First-principles data

r2SCAN ΔSCF on r2SCAN+rVV10 geometries predicts that a surface Hf atom (bonded to 6 O, and to C of the adsorbate; 1.5 Å below the adsorbate-free surface's top heavy atom; one of 2 alike) beside intact adsorbed MgCp2 on hydroxylated monoclinic HfO2 (-111) facet with 2.3 terminal OH and 2.3 μ-OH groups per nm² (coverage = 0.76/nm2) (remark: its lab check passed, but had no case like this; partly dissociated, with a bond stretched by over 18%; less sure for a transition metal in a compound) has a core-level Hf 4f7/2 binding-energy shift (relative to the substrate's own line) of 0.00 eV, an initial-state part of the Hf 4f7/2 shift (relative to the substrate's own line) of 0.11 eV and a final-state (screening) part of the Hf 4f7/2 shift (relative to the substrate's own line) of -0.11 eV.

PBEsol ΔSCF on r2SCAN+rVV10 geometries predicts that a Hf atom (in C6H20HfLaN3O2; bonded to O and 3 N) of the adsorbed product of the step La-O-H* + Hf(NMe2)4 → La-O-Hf(NMe2)3* + HNMe2 (earlier: LaCp3 binds at O-H and loses Cp as CpH, then H2O replaces the grafted group's Cp with OH, releasing CpH (twice)) on α-cristobalite SiO2(101) slab with single (Q3) silanols at a coverage of 4.9 nm⁻² (coverage = 0.61/nm2) (remark: not checked against measurements; the product may have lower forms; less sure, as electrons probably drifted into a level that the hole pulls down; less sure for a transition metal in a compound) has a core-level Hf 4f7/2 binding-energy shift (relative to Hf bonded to 4 N in gaseous Hf(NMe2)4) of 0.39 eV.